Relaxed structures from a DFT study of an O vacancy near the interface of orthorhombic Hf0.5Zr0.5O2(100) on amorphous Al2O3

They can include metastable forms and reference structures, such as a clean host or a free molecule. Learned potentials proposed many of the starting structures, and made any amorphous part.

A periodic cell (Al108Hf50O361Zr50, charge +2), relaxed in HSE06:
569
Lattice="11.3553 11.343 0 -11.2586 11.343 0 0 0 24.4208" pbc="T T T"
O -4.148 15.308 0.047
O -7.693 8.175 0.113
O 3.618 8.178 0.119
O -3.783 8.683 0.108
O 7.515 8.691 0.112
O -6.823 10.78 0.092
O 4.487 10.776 0.1
O -5.052 12.941 0.094
O 6.263 12.936 0.109
O 7.16 15.309 0.068
O 1.393 3.396 0.179
O -2.678 6.109 0.171
O 1.42 14.743 0.17
O -6.556 15.839 0.239
O 4.749 15.835 0.237
O -2.635 17.457 0.171
O -1.234 10.079 0.389
O 10.068 10.078 0.384
O -0.17 6.464 0.52
O -9.499 10.99 0.516
O 1.816 10.995 0.521
O -2.268 13.534 0.498
O 9.022 13.531 0.484
O -0.125 17.809 0.519
Zr -4.89 11.106 0.933
Zr 6.416 11.103 0.949
Zr -2.436 4.253 1.147
Zr 4.145 6.385 1.055
Zr -9.342 12.979 1.133
Zr 1.959 12.991 1.132
Zr -2.39 15.595 1.143
Zr 4.193 17.725 1.051
Zr -0.205 8.322 1.226
Zr -0.156 19.666 1.225
Hf 1.077 5.069 1.416
Hf 1.12 16.414 1.416
Hf -3.754 7.213 1.5
Hf -8.058 9.731 1.454
Hf 3.248 9.733 1.466
Hf -1.386 11.963 1.546
Hf 9.918 11.964 1.546
Hf -5.717 14.384 1.463
Hf 5.589 14.384 1.467
Hf -3.703 18.565 1.506
O -7.478 13.173 1.814
O 3.826 13.168 1.813
O -3.15 10.964 1.964
O 8.159 10.963 1.972
O -0.658 4.053 2.084
O 1.538 8.61 2.075
O -0.614 15.403 2.086
O 1.588 19.952 2.071
O -5.379 6.188 2.24
O 5.925 6.21 2.25
O -1.856 7.926 2.418
O -1.808 19.273 2.419
O 0.416 1.148 2.487
O 2.797 5.649 2.518
O -6.219 10.219 2.461
O 5.089 10.216 2.471
O 0.466 12.489 2.489
O 2.844 16.991 2.521
O -3.951 14.763 2.559
O 7.357 14.756 2.57
O -7.448 8.004 2.731
O 3.857 8.007 2.748
O -5.201 12.567 2.708
O 6.103 12.562 2.715
O 1.627 3.406 2.795
O -2.938 5.671 2.796
O 1.674 14.747 2.787
O -2.893 17.019 2.802
O -0.745 10.29 2.869
O -0.693 21.634 2.862
O 0.383 6.415 3.1
O -4.202 8.552 3.1
O 7.108 8.555 3.118
O 2.653 10.946 3.126
O -8.655 10.957 3.111
O 0.431 17.762 3.102
O -1.857 13.121 3.213
O 9.448 13.12 3.212
O -6.372 15.308 3.214
O 4.933 15.298 3.218
Zr -2.509 9.657 3.695
Zr 8.808 9.66 3.707
Zr -6.906 11.978 3.716
Zr 4.398 11.975 3.723
Zr -0.159 2.895 3.774
Zr 2.11 7.429 3.785
Zr -0.109 14.234 3.774
Zr 2.168 18.769 3.777
Zr -4.711 5.126 3.856
Zr -4.663 16.475 3.858
Hf 3.078 4.085 4.108
Hf -1.421 6.369 4.07
Hf -5.973 8.649 4.079
Hf 5.336 8.644 4.091
Hf -10.497 10.899 4.087
Hf 0.808 10.895 4.097
Hf -3.694 13.187 4.07
Hf 7.61 13.184 4.076
Hf 3.126 15.425 4.11
Hf -1.37 17.714 4.072
O -3.566 11.12 4.633
O 7.739 11.115 4.644
O -8.051 13.37 4.641
O 3.248 13.365 4.639
O -1.274 4.345 4.682
O -5.839 6.617 4.71
O 5.481 6.62 4.74
O 0.961 8.864 4.66
O -1.236 15.688 4.673
O 1.017 20.21 4.65
O 0.164 1.282 5.124
O 2.426 5.824 5.116
O -2.078 8.104 5.088
O -6.601 10.39 5.113
O 4.71 10.385 5.128
O 0.217 12.624 5.128
O 2.478 17.168 5.123
O -2.027 19.445 5.091
O -4.304 14.88 5.179
O 6.995 14.877 5.191
O 1.327 3.541 5.414
O -3.198 5.829 5.382
O -7.735 8.12 5.376
O 3.567 8.118 5.394
O -0.92 10.371 5.441
O -5.44 12.643 5.382
O 5.867 12.637 5.384
O 1.375 14.887 5.411
O -3.16 17.179 5.401
O -0.871 21.713 5.431
O -0.165 6.582 5.809
O -4.666 8.861 5.8
O 6.641 8.861 5.833
O -9.194 11.096 5.828
O 2.115 11.089 5.839
O -2.398 13.378 5.827
O 8.908 13.377 5.828
O 4.406 15.636 5.846
O -6.887 15.652 5.843
O -0.112 17.919 5.811
Zr -2.562 4.082 6.41
Zr 4.228 6.359 6.406
Zr -0.302 8.633 6.391
Zr -4.78 10.897 6.38
Zr 6.516 10.899 6.391
Zr -9.291 13.124 6.396
Zr 2.015 13.125 6.401
Zr -2.49 15.423 6.403
Zr 4.292 17.702 6.398
Zr -0.222 19.972 6.382
Hf 0.95 5.136 6.711
Hf -3.539 7.417 6.709
Hf -8.029 9.693 6.728
Hf 3.28 9.697 6.739
Hf -1.267 11.958 6.72
Hf 10.049 11.964 6.705
Hf -5.749 14.222 6.738
Hf 5.55 14.211 6.748
Hf 1.032 16.485 6.715
Hf -3.485 18.767 6.725
O -0.736 3.979 7.324
O -5.217 6.254 7.262
O 6.07 6.319 7.343
O 1.546 8.598 7.304
O -2.984 10.836 7.324
O 8.333 10.83 7.322
O 3.844 13.043 7.322
O -7.472 13.113 7.339
O -0.661 15.339 7.316
O 1.607 19.93 7.295
O 0.466 1.118 7.732
O 2.711 5.668 7.687
O 0.518 12.451 7.733
O 2.799 17.009 7.708
O -1.778 7.951 7.763
O -6.242 10.213 7.792
O 5.062 10.19 7.813
O 7.321 14.737 7.77
O -3.992 14.775 7.753
O -1.72 19.309 7.762
O -2.852 5.662 7.997
O 3.931 7.918 8.013
O -7.383 7.957 7.996
O -0.655 10.2 8.031
O -5.104 12.506 8.04
O -2.787 17.016 7.987
O -0.567 21.547 8.007
O 1.601 3.38 8.054
O 6.203 12.474 8.051
O 1.677 14.728 8.057
O 0.372 6.288 8.449
O 0.461 17.644 8.444
O -4.125 8.518 8.452
O 7.202 8.52 8.54
O -8.591 10.825 8.487
O 2.71 10.791 8.514
O -1.835 13.122 8.479
O 9.46 13.08 8.503
O 4.961 15.315 8.496
O -6.34 15.373 8.5
Zr -0.202 2.85 9.05
Zr -4.676 5.146 9.011
Zr 2.099 7.396 8.958
Zr 8.912 9.736 9.03
Zr -6.841 11.911 9.042
Zr 4.448 11.905 9.049
Zr -0.124 14.196 9.045
Zr -4.594 16.502 9.009
Zr 2.209 18.72 8.994
Zr -2.452 9.705 9.078
Hf 3.104 3.931 9.327
Hf -10.448 10.826 9.283
Hf 0.834 10.798 9.29
Hf -1.331 17.727 9.326
Hf -1.424 6.385 9.357
Hf 5.393 8.534 9.42
Hf -5.903 8.567 9.407
Hf -3.63 13.184 9.408
Hf 7.656 13.159 9.433
Hf 3.161 15.337 9.374
O -5.914 6.528 9.834
O 0.914 8.797 9.918
O 1.023 20.156 9.908
O -1.189 4.364 10.049
O 7.707 11.086 10.017
O -3.571 11.172 9.983
O -8.034 13.289 9.967
O 3.271 13.298 9.957
O -1.146 15.716 10.002
O 5.476 6.522 10.074
O 2.45 5.691 10.202
O 2.511 17.069 10.239
O 0.221 1.19 10.306
O 0.276 12.513 10.299
O -4.175 14.946 10.313
O 7.081 14.906 10.349
O -1.994 8.109 10.423
O -1.896 19.498 10.406
O -6.54 10.333 10.508
O -3.135 17.262 10.528
O -3.235 5.868 10.552
O 3.449 8.052 10.569
O 4.799 10.271 10.552
O -0.99 10.423 10.635
O 10.347 10.442 10.616
O 1.331 3.458 10.726
O -7.758 8.057 10.663
O -5.494 12.699 10.725
O 5.803 12.651 10.727
O 1.374 14.808 10.731
O -4.503 8.897 11.006
O -0.187 6.603 11.193
O 6.653 8.694 11.223
O -9.182 10.91 11.194
O 2.163 10.89 11.2
O 8.937 13.337 11.172
O -2.331 13.373 11.153
O -6.898 15.552 11.244
O 4.427 15.573 11.233
O -0.136 17.966 11.184
Zr 3.935 6.199 11.51
Zr -9.371 12.881 11.543
Zr 1.94 12.875 11.53
Zr -0.239 8.742 11.645
Zr -2.619 15.488 11.626
Zr 4.159 17.616 11.641
Zr -0.111 20.123 11.633
Zr -2.705 4.151 11.662
Zr 6.545 10.833 11.736
Zr -4.777 10.852 11.703
Hf 0.725 4.998 11.883
Hf 0.852 16.394 11.884
Hf -3.153 18.811 11.903
Hf -3.428 7.41 11.97
Hf -7.89 9.53 12.125
Hf 3.431 9.494 12.095
Hf 10.08 11.949 12.171
Hf -1.238 11.953 12.169
Hf 5.374 14.065 12.219
O -5.398 6.84 12.344
Hf -5.951 14.031 12.258
O -0.895 4.098 12.697
O 2.254 5.99 12.709
O 8.46 10.624 12.701
O -2.854 10.699 12.721
O -0.827 15.507 12.676
O 2.399 17.275 12.723
O 1.572 8.496 12.815
O -7.865 13.313 12.812
O 3.471 13.306 12.769
O 1.584 19.88 12.792
O 0.392 1.645 12.932
O 0.434 12.994 12.916
O -4.164 14.708 12.936
O 4.232 7.576 13.014
O 7.149 14.708 12.974
O -3.085 17.087 13.009
O -3.001 5.7 13.11
O -1.63 8.088 13.13
O -0.144 10.336 13.085
O -1.527 19.43 13.131
O -0.11 21.699 13.103
O -6.089 9.786 13.177
O -5.18 12.243 13.218
O 6.179 12.237 13.201
O 5.237 9.828 13.349
O -7.482 7.699 13.434
O 7.402 8.2 13.767
O -3.919 8.266 13.824
O -1.875 1.925 13.913
O 1.336 3.903 13.904
Al -5.674 7.797 13.899
O -8.421 10.441 13.906
O 2.888 10.397 13.885
O -1.831 13.328 13.894
Al -0.296 14.334 13.942
O 1.41 15.217 13.908
Al -0.352 2.951 13.975
Al 5.668 8.002 13.978
Al 1.89 7.104 14.085
Al -2.652 9.522 14.087
Al 8.69 9.495 14.094
O 4.453 15.136 14.14
O -6.88 15.175 14.139
Al 2.17 18.499 14.057
Al 2.86 2.926 14.214
Al 1.212 9.917 14.198
Al 2.931 14.239 14.189
Al 1.267 21.27 14.21
Al -3.341 14.085 14.347
Al 7.977 14.04 14.364
O 0.233 6.364 14.534
O 0.373 17.717 14.471
O 5.896 6.161 14.578
Al -3.597 17.14 14.702
Al -3.64 5.703 14.761
O -5.383 6.069 14.796
Al -1.205 7.365 14.759
Al 6.427 11.647 14.839
Al -1.031 18.721 14.768
Al -4.871 11.677 14.852
Al -7.093 9.944 15.029
Al 4.444 5.261 15.129
Al 4.182 10.024 15.066
Al 4.514 16.509 15.208
O 2.729 5.888 15.277
O 1.599 8.431 15.292
O 7.731 10.488 15.258
O -3.547 10.553 15.273
O 2.802 17.16 15.346
O 1.623 19.774 15.29
O -3.197 4.107 15.421
Al 0.926 4.929 15.434
O -1.29 9.065 15.399
O -3.18 15.53 15.364
Al 1.015 16.306 15.405
O -1.222 20.415 15.392
O -6.034 8.524 15.495
O 7.066 13.113 15.487
O -4.259 13.166 15.478
O 2.375 13.416 15.534
O -0.513 3.828 15.621
O 5.167 8.519 15.561
O -10.534 10.993 15.636
O 0.77 10.973 15.632
O -9.013 13.522 15.584
O -0.466 15.226 15.58
O -2.441 6.605 15.747
O -2.346 17.976 15.686
O -6.258 11.332 15.812
O 5.052 11.363 15.848
O -8.075 9.932 16.538
Al 1.697 12.241 16.525
Al -9.655 12.283 16.534
Al -0.312 9.98 16.588
O 3.197 9.996 16.56
Al -1.914 15.351 16.631
Al -0.251 21.335 16.592
Al -1.952 3.941 16.702
O 4.434 4.971 16.886
Al -5.199 8.149 17.013
Al 2.201 8.662 16.966
Al -3.118 10.307 16.971
Al 8.178 10.292 16.966
O 4.473 16.237 16.96
Al 2.245 19.987 16.959
Al 6.065 8.154 17.064
O 1.183 5.246 17.22
Al -3.95 13.339 17.18
Al 7.357 13.319 17.187
O 1.206 16.579 17.221
O -2.254 2.295 17.337
O -3.464 8.631 17.34
O 7.811 8.621 17.335
O -2.202 13.692 17.26
O -4.678 6.459 17.445
O -1.514 10.918 17.435
O 9.777 10.883 17.429
O -4.633 17.797 17.359
Al 2.925 5.691 17.506
Al -6.991 11.014 17.502
Al 4.321 11.044 17.538
Al 2.957 17.008 17.495
Al -2.772 6.877 17.69
O 7.303 11.623 17.744
Al -2.722 18.23 17.666
O 0.409 1.347 17.792
O 3.1 7.411 17.77
O 0.698 9.18 17.806
O -3.972 11.653 17.755
O -8.496 12.001 17.847
O 0.497 12.721 17.753
O -4.854 14.579 17.843
O 3.122 18.727 17.777
O 0.749 20.522 17.808
O -5.973 9.428 17.931
O 2.827 12.025 17.883
O 6.477 14.571 17.86
Al -5.345 16.211 17.88
Al 5.966 16.201 17.919
O -2.314 5.077 17.996
O 5.317 9.458 17.955
O -2.3 16.436 17.961
Al -1.173 12.562 18.194
O -0.947 18.503 18.24
O -0.988 7.161 18.256
Al 10.097 12.486 18.312
Al 0.206 5.869 18.59
Al 0.246 17.203 18.588
O -6.219 11.655 19.003
O 5.09 11.667 19.044
Al -9.64 12.437 19.185
Al 1.659 12.44 19.192
O 3.116 5.361 19.302
Al 0.031 8.348 19.309
O 3.135 16.693 19.311
Al 0.072 19.687 19.301
O 1.218 7.017 19.466
Al -4.391 11.459 19.468
Al 6.921 11.478 19.465
O 1.239 18.35 19.484
Al -6.324 9.22 19.615
Al 4.995 9.252 19.648
O -5.411 16.295 19.648
O 1.668 2.859 19.744
O -3.333 6.808 19.724
O 5.889 16.278 19.683
O -3.296 18.153 19.704
O -1.111 2.162 19.812
O -0.451 4.763 19.785
Al 3.051 7.27 19.778
O -8.102 9.203 19.842
O -1.095 13.457 19.764
O 1.695 14.196 19.754
O -0.439 16.079 19.757
Al 3.086 18.591 19.769
O -6.329 7.481 19.872
O 4.998 7.502 19.851
O 3.217 9.218 19.862
O 8.873 11.564 19.923
Al -2.242 16.488 19.947
Al -2.268 5.151 19.966
O -10.792 11.192 19.996
O 0.505 11.185 19.988
O -2.522 11.518 20.039
O -1.486 8.908 20.145
O -1.449 20.253 20.133
Al 3.041 3.893 20.248
O -3.207 3.729 20.329
Al -5.013 6.458 20.347
Al 6.293 6.463 20.344
O -6.825 14.189 20.332
O -3.163 15.05 20.304
Al 3.077 15.23 20.257
Al 0.089 3.234 20.431
O -4.916 10.027 20.359
O 6.426 10.048 20.372
Al -6.835 12.431 20.447
O -4.479 12.99 20.355
O 6.873 12.986 20.374
O 4.479 14.186 20.359
Al 0.097 14.55 20.409
O -8.514 11.893 20.509
O 2.773 11.899 20.531
Al 4.446 12.436 20.476
Al -5.008 14.737 20.472
Al 6.31 14.73 20.505
Al -2.689 13.321 20.637
Al 8.649 13.361 20.643
Al -1.088 10.602 20.666
Al 10.245 10.59 20.666
Al -9.263 10.244 20.751
Al 2.033 10.248 20.763
O 0.818 8.935 20.975
O 0.849 20.292 20.972
Al -2.365 19.046 21.145
Al -2.411 7.704 21.151
O -1.992 6.004 21.575
O -1.957 17.342 21.558
O 3.034 7.18 21.804
O 3.064 18.521 21.808
O 2.504 4.307 21.939
O 2.534 15.64 21.944
O -3.576 8.717 22.04
O 7.731 8.709 22.043
O -6.271 11.648 21.967
O 5.022 11.65 21.981
O 0.219 2.779 22.137
O -4.899 6.258 22.085
Al -5.002 10.3 22.11
Al 6.297 10.318 22.125
O 0.233 14.106 22.119
O -4.862 17.608 22.079
O -5.051 14.883 22.283
O 6.279 14.862 22.31
O 0.462 6.366 22.449
Al 0.256 8.123 22.416
O -8.533 10.098 22.419
O 2.766 10.101 22.431
O -1.028 10.564 22.418
O 10.26 10.571 22.415
O -2.547 13.419 22.407
O 8.786 13.413 22.41
O 0.502 17.699 22.448
Al 0.309 19.456 22.41
O 5.283 8.9 22.549
Al 2.121 5.914 22.649
O -6.021 8.894 22.56
Al 2.162 17.248 22.653
Al -7.724 8.554 22.805
Al 3.581 8.56 22.812
Al 1.793 2.991 22.928
O -1.452 7.992 22.91
Al 1.809 14.324 22.918
O -1.403 19.33 22.896
Al -4.724 7.784 23.115
Al 6.578 7.789 23.115
Al -7.629 11.484 23.109
Al 3.665 11.485 23.13
Al -1.251 6.008 23.3
Al -1.211 17.349 23.291
Al -1.12 2.477 23.423
Al -2.472 9.582 23.412
Al 8.832 9.582 23.408
O -3.896 10.867 23.397
O 7.415 10.873 23.398
O -8.53 12.949 23.4
O 2.761 12.952 23.4
Al -1.093 13.816 23.425
Al 7.351 13.84 23.416
Al -3.996 13.853 23.38
Al -5.21 16.336 23.414
Al 6.104 16.327 23.419
O -1.269 4.231 23.789
O 0.804 8.944 23.839
Al 0.234 10.681 23.822
O -1.232 15.575 23.78
O 0.846 20.287 23.831
Al 0.276 22.023 23.82
O -0.174 1.095 24.233
O -0.125 12.438 24.23
O -5.383 6.686 24.343
O 5.923 6.687 24.341
O 2.425 5.833 24.375
O 2.469 17.174 24.378
